rubidium silver bromide (RbAg3Br6) (P1) by LAK (remark: doubtful: it includes the strain energy of another functional's geometry) => enthalpy of formation -0.9 eV per atom
Cd5Pb3Sn2Se4Te6 (C2) by DFT-LDA (remark: doubtful: it includes the strain energy of another functional's geometry) => enthalpy of mixing ΔH_mix from the Imm2 end members Pb4SnSe2Te3 and Cd4SnSe2Te3 30.93 meV atom⁻¹
Sn2Ge3SeTe4 (R3m) by r²SCAN => calculated electronic band gap 0.5 eV
zirconium vanadium selenide (Zr3VSe8) (R-3m), ultrathin sheet, 1-layer slab by r2SCAN+D3(BJ) => vacuum work function 5.9 eV